First-principles data

V_O with added H near the a-SiO₂/a-InGaZnO₄ interface, 6.4 angstroms inside the InGaZnO₄ (amorphous) from interface 1 by TASK (remark: one site in one model; the glass itself may hold the carrier; the passivant doesn't stay bonded at the defect; includes a wider rearrangement of the stack; an unsure charge correction; the same calculation in HSE06 missed its lab check) → thermodynamic transition level ε(+3/+1) relative to the valence band maximum of amorphous InGaZnO₄ 2.14 eV
O vacancy next to 2 substitutional N on 2 neighboring O sites, near the interface of amorphous Al₂O₃ on amorphous InGaZnO₄, 0.2 angstroms inside the InGaZnO₄ (amorphous) from interface 1 by hybrid DFT (HSE06) (remark: one site in one model; one charge is only metastable; this method missed its lab check) → thermodynamic transition level ε(0/-1) relative to the valence band maximum of amorphous InGaZnO₄ 3.90 eV, thermodynamic transition level ε(0/-2) relative to the valence band maximum of amorphous InGaZnO₄ 3.45 eV, thermodynamic transition level ε(-1/-2) relative to the valence band maximum of amorphous InGaZnO₄ 3.01 eV